{"formula": "InTaSe₂", "sg": "P-6m2", "xc": "r2SCAN", "mean Bader charge on indium atoms [e]": 0.30, "mean Bader charge on tantalum atoms [e]": 1.53, "mean Bader charge on selenium atoms [e]": -0.92}
{"formula": "YSc₅Ru₄", "sg": "P4/mmm", "xc": "r2SCAN", "distance between the nearest scandium and ruthenium atoms [Å]": 2.69, "NN Y–Y separation [Å]": 3.23}
{"formula": "BaSr2In", "sg": "Immm", "xc": "r2SCAN", "density of states at the Fermi energy [per eV per atom]": 1.01}
{"formula": "Zr(AsO₄)F", "sg": "C2/m", "xc": "r2SCAN", "n(Zr 4d) per atom summed over filled states": 1.6, "occupied Zr 4d band centre relative to the VBM [eV]": -3.52, "n(As 4s) per atom summed over filled states": 0.5, "occupied As 4s band centre relative to the VBM [eV]": -8.20, "n(As 4p) per atom summed over filled states": 1.1, "occupied As 4p band centre relative to the VBM [eV]": -4.52}
{"formula": "Sc₂Zn₁₇", "sg": "R-3m", "xc": "r2SCAN", "mean Bader charge on scandium atoms [e]": 1.53, "mean Bader charge on zinc atoms [e]": -0.18}
{"formula": "MnPd₆Au", "sg": "P4/mmm", "xc": "r2SCAN", "plasma frequency ωp [eV]": 4.39, "√⟨v_F²⟩ [×10⁵ m/s]": 3.60, "bulk resistivity × electron mean free path [×10⁻¹⁶ Ω m²]": 11.5, "ωp,min [eV]": 3.87, "plasma frequency along the direction where it is highest [eV]": 4.63, "ρλ product along the best axis [×10⁻¹⁶ Ω m²]": 10.5}
{"formula": "Cu5PdCl12", "sg": "P-1", "xc": "r²SCAN+rVV10", "effective mass of electrons [m_e]": 18.00}
{"formula": "SnVO(PO₄)", "sg": "P-1", "xc": "r²SCAN+U", "Pugh's ratio B/G": 1.81, "longitudinal wave speed cL [km/s]": 5.53, "shear wave velocity [km/s]": 3.12, "average elastic wave velocity vm [km/s]": 3.47, "characteristic Debye temperature Θ [K]": 443, "minimum lattice thermal conductivity [W m⁻¹ K⁻¹]": 1.2}